Simulation summary

ceria (CeO2) [Fm-3m], interstitial B by hybrid DFT (HSE06) → nearest-neighbour distance d_NN of B (neighbour: O), charge +3 1.36 Å, nearest-neighbour distance d_NN of B (neighbour: O), charge +2 1.36 Å, nearest-neighbour distance d_NN of B (neighbour: O), charge +1 1.35 Å